Calculated properties

Ag1 Cl12 Cs4 Sb2 (space group R-3m) by r2SCAN+rVV10 => imaginary part of the interband dielectric function at 0.5 eV 7.4, imaginary part of the interband dielectric function at 0.75 eV 4.9, imaginary part of the interband dielectric function at 1 eV 0.46, imaginary part of the interband dielectric function at 1.25 eV 0.09, imaginary part of the interband dielectric function at 1.5 eV 0.78, imaginary part of the interband dielectric function at 2 eV 0.05
B4 C3 Ni4 Y3 (space group I4/mmm) by r2SCAN => imaginary part of the interband dielectric function at 0.5 eV 31, imaginary part of the interband dielectric function at 0.75 eV 21, imaginary part of the interband dielectric function at 1 eV 18, imaginary part of the interband dielectric function at 1.25 eV 18, imaginary part of the interband dielectric function at 1.5 eV 18, imaginary part of the interband dielectric function at 2 eV 21
Au4 Ba1 Ca2 (space group Immm) by r2SCAN => imaginary part of the interband dielectric function at 0.5 eV 40, imaginary part of the interband dielectric function at 0.75 eV 32, imaginary part of the interband dielectric function at 1 eV 21, imaginary part of the interband dielectric function at 1.25 eV 16, imaginary part of the interband dielectric function at 1.5 eV 16, imaginary part of the interband dielectric function at 2 eV 14
Ca1 Cu1 Ga1 Y1 (space group F-43m) by r2SCAN => imaginary part of the interband dielectric function at 3 eV 14, imaginary part of the interband dielectric function at 5 eV 5.7
Cu2 Ga2 Mg1 Sr1 (space group P-3m1) by r2SCAN => imaginary part of the interband dielectric function at 3 eV 12, imaginary part of the interband dielectric function at 5 eV 5.7
ordered Au3In0.5Al0.5 (space group C2/m) by r2SCAN => imaginary part of the interband dielectric function at 0.5 eV 72, imaginary part of the interband dielectric function at 0.75 eV 54, imaginary part of the interband dielectric function at 1 eV 34, imaginary part of the interband dielectric function at 1.25 eV 22, imaginary part of the interband dielectric function at 1.5 eV 17, imaginary part of the interband dielectric function at 2 eV 12
Rh4 Sn6 Sr1 (space group I-42m) by r2SCAN => imaginary part of the interband dielectric function at 3 eV 17, imaginary part of the interband dielectric function at 5 eV 8.5
Cu1 Pt14 Ti1 (space group P4/mmm) by r2SCAN => imaginary part of the interband dielectric function at 3 eV 13, imaginary part of the interband dielectric function at 5 eV 5.5
Bi1 In1 Sn2 (space group Pmmn) by r2SCAN+rVV10 => imaginary part of the interband dielectric function at 0.5 eV 158, imaginary part of the interband dielectric function at 0.75 eV 79, imaginary part of the interband dielectric function at 1 eV 50, imaginary part of the interband dielectric function at 1.25 eV 47, imaginary part of the interband dielectric function at 1.5 eV 52, imaginary part of the interband dielectric function at 2 eV 29
Np1 Rh3 (space group Pm-3m) by r2SCAN => imaginary part of the interband dielectric function at 0.5 eV 59, imaginary part of the interband dielectric function at 0.75 eV 50, imaginary part of the interband dielectric function at 1 eV 50, imaginary part of the interband dielectric function at 1.25 eV 30, imaginary part of the interband dielectric function at 1.5 eV 32, imaginary part of the interband dielectric function at 2 eV 24
PdPt5As (space group P4/mmm) by r2SCAN => imaginary part of the interband dielectric function at 3 eV 13, imaginary part of the interband dielectric function at 5 eV 6.1
Ca8AgGa2 (space group C2/m) by r2SCAN => imaginary part of the interband dielectric function at 3 eV 5.2, imaginary part of the interband dielectric function at 5 eV 3.0